ErNiSi₂ [Cmcm] by DFT-r2SCAN (remark: metallic, and in good metals electrons carry most of the heat) -> bulk over shear modulus 1.89, longitudinal sound speed 5.59 km/s, transverse sound speed 3.12 km/s, mean sound speed 3.47 km/s, Debye temperature 412 K, minimum lattice thermal conductivity 1.0 W/(m K)
MgVO₂ [R3̄m] by r2SCAN+U -> distance to the next valence band of its spin 0.00 eV
Y₄ZnSe₂S [P2/m] by DFT-r2SCAN -> mean Bader basin volume (Y) 16.3 Å³, mean Bader basin volume (Zn) 31.7 Å³, mean Bader basin volume (Se) 31.8 Å³, mean Bader basin volume (S) 28.4 Å³
Ti₃PdC [Cmcm] by DFT-r2SCAN -> mean Bader basin volume (Ti) 10.8 Å³, mean Bader basin volume (Pd) 24.8 Å³, mean Bader basin volume (C) 13.5 Å³